Simulation summary

CuTlSiTe4 (I-4, #82) by a learned potential, on a structure that the potential relaxed and DFT didn't → volume after relaxation with a machine-learning interatomic potential instead of DFT 29.65 Å³/atom, formation energy from a machine-learning potential on its own relaxed structure without DFT relaxation -0.135 eV/atom, machine-learned force field energy above the hull of competing phases (MLFF-optimised geometry, not optimised by DFT) 22 meV/atom
VV⁰ in 3C-SiC with side Sn and back Sn, 2% ¹³C and 2.5% ²⁹Si by VASP (HSE06) and PyCCE → ¹³C isotropic hyperfine constant a at the C1 site 149 MHz, number of nuclear memory qubits per defect 0.402, T2* (Ramsey) 2.20 µs
a hole in rutile SnO2 at strains of +0.7% and 0% by our DFT code (PBEsol+U) → self-trapping energy EST 1.04 eV, hopping barrier height 0.488 eV, optical depth of the localised level 2.52 eV
Bi2CaO6 (P-31m, #162) by r2SCAN+rVV10 → density ρ 7.05 g/cm3, formation energy with respect to competing phases 35 meV/atom, cohesive energy (E_coh) 4.25 eV/atom
TmTaO4 (P2/c) by DFT (r2SCAN) → E_f -3.6 eV/atom
Zn4SiTe6 (P-42m), interstitial H by r2SCAN+rVV10, against HSE06's band edges → donor level below the CBM 0.68 eV, acceptor CTL w.r.t. VBM 0.87 eV, deepest defect energy level (above the VBM or below the CBM, whichever is closer) 0.68 eV
Ni3Mo2Si Laves phase by DFT (r2SCAN) → density ρ 9.11 g/cm3, cohesive energy (E_coh) 5.33 eV/atom, N(EF) 0.71 per eV per atom
InIrCa2 (Fm-3m, #225) by DFT (PBE) → density ρ 6.86 g/cm3, formation energy with respect to competing phases 208 meV/atom, cohesive energy (E_coh) 3.60 eV/atom, N(EF) 0.62 per eV per atom